DFT results

Crystal, Space group, Case, Functional, Result
CaPdGe₂, Cmcm, -, SOGGA, theoretical energy gap 0.00 eV
HfPtSe₂Te₂, P3̄m1, "neutral Se-on-Te antisite defect (Se_Te), simulation box of 24 atoms", r2SCAN+rVV10, mean radial displacement of the defect's first coordination shell (positive outward) -0.044 Å; maximum host-atom displacement Δr_max 0.044 Å
(100) WMo₈ surface, I4/mmm, slab thickness = 9.4 Å, GGA-PBEsol, surface energy σ 3.54 J m⁻²
SmB2C2, P4/mbm, -, HISS, total magnetic moment per atom 1.12 μB per atom